1. In2AlAs3 (C2), Hg substituting for In (site 3 of 3), 12.5% Hg: DFT-HSE06 calculated max. energy gap near E$_{F}$ 0.849 eV, calculated highest occupied to lowest unoccupied eigenvalue gap 0.000 eV
2. Ta$_{2}$AlC MAX phase, tin replacing aluminum, 1 in every 8 substituted: MACE-MPA-0 (machine-learned potential) substitution energy E$_{sub}$ 0.93 eV